First-principles data

According to r2SCAN+rVV10, orthorhombic ZnYCsTe$_3$ (Cmcm, #63) has a shear modulus of elasticity of 15 GPa and a Young's modulus of elasticity of 36 GPa.